Calculated properties

Compound	Space group	System	Theory	Remark	Electron trapping cross-section at room temperature, direct multiphonon mechanism, trap charge +1 before capture [cm²]
monoclinic HfO2	P2_1/c, monoclinic	C_O–H_i pair, on the O site with 3 Hf neighbours at a mean 2.08 Å, net spin 0 μB at charge +1 and 1 μB at charge 0	r²SCAN + one-dimensional multiphonon theory with HSE06 coupling	it has rearranged away from the named sites; a lower electronic state was found; one charge is never the lowest (negative U); the carrier changes its orbital on the way; one vibration describes it poorly; from an extrapolated curve; other routes probably dominate; near or past the s-wave limit, so it only shows fast capture; such values missed their lab check badly, and real capture can be far faster	1.9e-15